Computed values

crystal	symmetry	case	functional	result
B2 Ru2 Th1	#70	-	DFT (r2SCAN)	magnetic moment 0.0 μ_B/atom
C2 Hf1 Pb2 Ti2	#166	-	DFT (r2SCAN)	volumetric mass density 9.65 g/cm^3; cohesive energy 5.86 eV atom⁻¹; electronic DOS g(EF) 0.697 per eV per atom
Ni2 Pt1	#71	(101) face, slab: large	DFT (r2SCAN)	r²SCAN ΔE_ads(O) 0.66 eV
Al3 Er1 Ir2	#191	-	DFT (r2SCAN)	V/N 17 A^3/atom
Y2(O2)3	P-1	-	DFT (r2SCAN)	magnetic moment 0.0 μ_B/atom
Cl1 I4 K1 Sn2	#63	-	DFT (r2SCAN)	volumetric mass density 3.77 g/cm^3; energy above the lowest-energy combination of other phases 59 meV/atom; cohesive energy 2.61 eV atom⁻¹
Co4 Si2 Zr1	#136	-	DFT (r2SCAN)	volumetric mass density 7.19 g/cm^3; cohesive energy 5.33 eV atom⁻¹; electronic DOS g(EF) 0.709 per eV per atom
Ag1 Cl4 Na1 Pd1	#54	-	r2SCAN+rVV10	V/N 23 A^3/atom